DFT results

- V12WSn3 [Pmmm]: r²SCAN electron occupation of the 5p subshell per tin atom 3.2, Sn 5p-band center vs. E_F (occupied states) -3.41 eV
- Mg3RhPt2In3 [P-62m]: r²SCAN electron occupation of the 4d subshell per rhodium atom 8.6, Rh 4d-band center vs. E_F (occupied states) -2.34 eV, electron occupation of the 5d subshell per platinum atom 9.3, Pt 5d-band center vs. E_F (occupied states) -3.09 eV, electron occupation of the 5s subshell per indium atom 1.3, In 5s-band center vs. E_F (occupied states) -5.99 eV
- (NHXeSF5)(AsF6) [P-1]: r2SCAN+rVV10 electron occupation of the 2p subshell per fluorine atom 5.4, centre of gravity of the occupied F 2p states with respect to the top of the valence band -3.42 eV
- Y2AgGa9 [P4/mmm, No. 123]: r²SCAN electron occupation of the 4p subshell per gallium atom 2.0, Ga 4p-band center vs. E_F (occupied states) -3.70 eV
- Ba2Zn3In4Ge [P-4m2, No. 115]: r²SCAN electron occupation of the 5p subshell per indium atom 2.7, In 5p-band center vs. E_F (occupied states) -2.47 eV, electron occupation of the 4s subshell per germanium atom 1.5, Ge 4s-band center vs. E_F (occupied states) -8.29 eV, electron occupation of the 4p subshell per germanium atom 3.1, Ge 4p-band center vs. E_F (occupied states) -2.94 eV
- Ca2AgGa6Sn [P-4m2]: r²SCAN electron occupation of the 4d subshell per silver atom 9.8, Ag 4d-band center vs. E_F (occupied states) -5.43 eV, electron occupation of the 4s subshell per gallium atom 1.1, Ga 4s-band center vs. E_F (occupied states) -6.98 eV, electron occupation of the 4p subshell per gallium atom 2.4, Ga 4p-band center vs. E_F (occupied states) -3.60 eV
- BaCeAlS4 [P21/m, No. 11]: r2SCAN+rVV10 electron occupation of the 5p subshell per barium atom 6.0, centre of gravity of the occupied Ba 5p states with respect to the top of the valence band -13.36 eV, electron occupation of the 5d subshell per cerium atom 1.7, electron occupation of the 4f subshell per cerium atom 1.2, centre of gravity of the occupied Ce 4f states with respect to the top of the valence band -0.25 eV, electron occupation of the 3p subshell per aluminum atom 1.7
- Cs2LiY(BH4)6 [Fm-3, No. 202]: r²SCAN electron occupation of the 5p subshell per cesium atom 6.0, centre of gravity of the occupied Cs 5p states with respect to the top of the valence band -5.81 eV, electron occupation of the 4d subshell per yttrium atom 1.6, centre of gravity of the occupied Y 4d states with respect to the top of the valence band -2.53 eV, electron occupation of the 2p subshell per boron atom 2.8, centre of gravity of the occupied B 2p states with respect to the top of the valence band -1.24 eV
- KMgCl3·6H2O [C2/c]: r²SCAN electron occupation of the 3p subshell per potassium atom 6.0, centre of gravity of the occupied K 3p states with respect to the top of the valence band -11.06 eV, electron occupation of the 2p subshell per oxygen atom 5.1, centre of gravity of the occupied O 2p states with respect to the top of the valence band -3.25 eV, electron occupation of the 1s subshell per hydrogen atom 0.4, centre of gravity of the occupied H 1s states with respect to the top of the valence band -6.07 eV
- YCoAl3 [Pnma]: r²SCAN electron occupation of the 4d subshell per yttrium atom 2.2, Y 4d-band center vs. E_F (occupied states) -2.14 eV, electron occupation of the 3d subshell per cobalt atom 8.1, Co 3d-band center vs. E_F (occupied states) -1.69 eV, electron occupation of the 3p subshell per aluminum atom 2.2, Al 3p-band center vs. E_F (occupied states) -3.23 eV
- SrScIn [P4/nmm, No. 129]: r²SCAN electron occupation of the 3d subshell per scandium atom 1.7, Sc 3d-band center vs. E_F (occupied states) -1.00 eV, electron occupation of the 5s subshell per indium atom 1.4, In 5s-band center vs. E_F (occupied states) -5.33 eV, electron occupation of the 5p subshell per indium atom 3.4, In 5p-band center vs. E_F (occupied states) -1.08 eV
- MoRh6Pt [P4/mmm]: r²SCAN electron occupation of the 4d subshell per molybdenum atom 5.0, Mo 4d-band center vs. E_F (occupied states) -3.38 eV, electron occupation of the 4d subshell per rhodium atom 8.1, Rh 4d-band center vs. E_F (occupied states) -3.07 eV, electron occupation of the 5d subshell per platinum atom 8.9, Pt 5d-band center vs. E_F (occupied states) -3.55 eV
- C20H20N2O8Zn [P-1, No. 2]: r2SCAN+rVV10 electron occupation of the 2p subshell per carbon atom 2.6, centre of gravity of the occupied C 2p states with respect to the top of the valence band -5.56 eV, electron occupation of the 2p subshell per oxygen atom 4.7, centre of gravity of the occupied O 2p states with respect to the top of the valence band -4.20 eV
- Au7In2SnBi2 [C2/m, No. 12]: r²SCAN electron occupation of the 5d subshell per gold atom 9.7, Au 5d-band center vs. E_F (occupied states) -4.64 eV, electron occupation of the 5s subshell per indium atom 1.4, In 5s-band center vs. E_F (occupied states) -5.46 eV, electron occupation of the 5p subshell per indium atom 2.0, In 5p-band center vs. E_F (occupied states) -3.26 eV
- Ta2NbTe6 [C2/m, No. 12]: r2SCAN+rVV10 electron occupation of the 5p subshell per tellurium atom 4.2, Te 5p-band center vs. E_F (occupied states) -3.11 eV
- Cs3RbRe2O8 [C2/m, No. 12]: r²SCAN electron occupation of the 2p subshell per oxygen atom 4.9, centre of gravity of the occupied O 2p states with respect to the top of the valence band -5.05 eV
- KBSe3 [Cc, No. 9]: r2SCAN+rVV10 electron occupation of the 3p subshell per potassium atom 6.0, centre of gravity of the occupied K 3p states with respect to the top of the valence band -14.09 eV, electron occupation of the 2p subshell per boron atom 2.4, electron occupation of the 4p subshell per selenium atom 4.3, centre of gravity of the occupied Se 4p states with respect to the top of the valence band -3.04 eV
- Mg4SnSe6 [Cc, No. 9]: r2SCAN+rVV10 electron occupation of the 5s subshell per tin atom 1.2, centre of gravity of the occupied Sn 5s states with respect to the top of the valence band -7.88 eV, electron occupation of the 5p subshell per tin atom 2.2, electron occupation of the 4p subshell per selenium atom 5.1, centre of gravity of the occupied Se 4p states with respect to the top of the valence band -1.79 eV
- K2H7P3O9 [P-1, No. 2]: r²SCAN electron occupation of the 3p subshell per potassium atom 6.0, centre of gravity of the occupied K 3p states with respect to the top of the valence band -10.27 eV, electron occupation of the 1s subshell per hydrogen atom 0.7, centre of gravity of the occupied H 1s states with respect to the top of the valence band -4.50 eV, electron occupation of the 3p subshell per phosphorus atom 1.5, centre of gravity of the occupied P 3p states with respect to the top of the valence band -4.76 eV
- Rh3SnB [R-3m, No. 166]: r²SCAN electron occupation of the 2p subshell per boron atom 2.2, B 2p-band center vs. E_F (occupied states) -4.39 eV
- CsB7O10(OH)2 [C2/c]: r²SCAN electron occupation of the 2p subshell per oxygen atom 4.9, centre of gravity of the occupied O 2p states with respect to the top of the valence band -2.83 eV
- Zr3Co2RuGa3 [P-62m, No. 189]: r²SCAN electron occupation of the 4d subshell per zirconium atom 3.1, Zr 4d-band center vs. E_F (occupied states) -2.24 eV, electron occupation of the 3d subshell per cobalt atom 7.8, Co 3d-band center vs. E_F (occupied states) -1.91 eV, electron occupation of the 4d subshell per ruthenium atom 7.4, Ru 4d-band center vs. E_F (occupied states) -2.32 eV
- Tb3Ir3Ga8 [Immm, No. 71]: r²SCAN electron occupation of the 5d subshell per terbium atom 2.2, Tb 5d-band center vs. E_F (occupied states) -2.76 eV, electron occupation of the 5d subshell per iridium atom 8.0, Ir 5d-band center vs. E_F (occupied states) -2.90 eV, electron occupation of the 4s subshell per gallium atom 1.0, Ga 4s-band center vs. E_F (occupied states) -7.05 eV
- MgFeCr4O8 [Cm, No. 8]: r2SCAN+U electron occupation of the 3d subshell per iron atom 6.2, centre of gravity of the occupied Fe 3d states with respect to the top of the valence band -3.58 eV, electron occupation of the 3d subshell per chromium atom 4.1, centre of gravity of the occupied Cr 3d states with respect to the top of the valence band -3.00 eV, electron occupation of the 2p subshell per oxygen atom 5.1, centre of gravity of the occupied O 2p states with respect to the top of the valence band -4.53 eV